Crystal  Space group  Functional  Volume [Å³ per atom]
ScTiSbO6  P21  r2SCAN+rVV10  11.2